First-principles data

According to PET-OMat-S (machine-learned potential), Al4InP5 (space group R3m) has a shear modulus (VRH average) of 43.17 GPa, a VRH-averaged elastic modulus E of 109.1 GPa, a C11 of 141.2 GPa, a C12 of 48.62 GPa, a C13 of 39.66 GPa and a C33 of 155.8 GPa.
At the r²SCAN level, In4TaHf (space group P4/mmm) (under biaxial strain of -2% in the (001) plane) shows a near-Fermi-level density of states (DOS, window half-width ≈ 0.2 eV) of 0.383 states/eV per atom, a strain energy of 11.05 meV per atom and a mean in-plane stress σ_∥ (positive = tensile) of -4.284 GPa.
At the HSE level, ZrSiP2 (space group Pm) shows a near-Fermi-level density of states (DOS, window half-width ≈ 0.2 eV) of 0.019 states/eV per atom.
According to r²SCAN, Mn2CoSn (space group F-43m) (+1.2% uniaxial strain along [111]) has a lowest ω_opt(Γ) (< 0 if imaginary) of 131.7 cm^-1.